Calculated properties

Within DFT (r2SCAN), the (110) surface of Cs2Al2As2O7 (space group Imm2) (ending in half a plane of CsO2 over As, from the bulk band edges) is found to have an electron affinity (EA) of 1.90 eV. The (010) surface of BaMg2Ti2O7 (space group Imm2) (ending in BaO over TiO2, from the bulk band edges) was studied in hybrid DFT (HSE06), where its electron affinity (EA) equals 0.23 eV. Within DFT (r2SCAN), a (11-20) slab of BaYZn3GaO7 (space group P63mc) (terminated by half a layer of Zn2O4 over BaYZnGaO3, from the bulk band edges) is found to have an electron affinity (EA) of 3.30 eV. Within hybrid DFT (HSE06), the (010) surface of Ca2MgAl2Si3O12 (space group P-1) (ending in 2 O over MgAlO2, from the bulk band edges) is found to have an electron affinity (EA) of 1.56 eV.